ruthenium replacing aluminum at a Σ5 (210)[001] symmetrical tilt boundary in CsCl-structured NiAl (1.36 at/nm² of solute) was studied in PBEsol + Landauer transport (remark: the same calculation in r2SCAN missed its lab check on pure metals' clean boundaries; may not be converged), where its excess specific resistance relative to the clean boundary equals 0.141 fΩ m², its ASR (area-specific resistance) equals 0.924 fΩ m², its mean reflection coefficient for electrons equals 48.6 % and its Landauer conductance per unit area equals 0.5260 ×10¹⁵ S/m².
Within PBEsol + Landauer transport, the Ag-doped Σ5 (310)[001] symmetric tilt grain boundary in bcc Mo (substitutional (Mo replaced), solute loading 6.37 atoms per nm²) (remark: the same calculation in r2SCAN missed its lab check on pure metals' clean boundaries; may not be converged) is found to have an excess specific resistance relative to the clean boundary of 0.746 fΩ m², an ASR (area-specific resistance) of 1.38 fΩ m², a mean reflection coefficient for electrons of 63.7 % and a Landauer conductance per unit area of 0.4600 ×10¹⁵ S/m².